DFT results

Br40 Hg7 Mg1 Tl24 (I-4m2, No. 119) by HSEsol => computed band-gap energy 2.71 eV
Se2 Te1 Y2 (Immm, No. 71) by HSE => computed band-gap energy 2.14 eV
corundum-type Mg4Ta2O9 (P-3c1, No. 165) by HSE => computed band-gap energy 6.03 eV
Cu1 Gd1 S2 (P21/c, No. 14) by HSE => computed band-gap energy 2.18 eV
CsBF4 (Pnma) by G0W0 with spin-orbit coupling => computed band-gap energy 13.09 eV
Ni1 Sc2 Si3 (Amm2, No. 38) by r²SCAN => computed band-gap energy 0.00 eV
Cd2 Mg1 O4 Zn1 (Imma, No. 74) by HSE => computed band-gap energy 1.96 eV
Ga1 Hf7 N16 Sr8 (C2/m, No. 12), NSP calculation by r2SCANh => computed band-gap energy 0.00 eV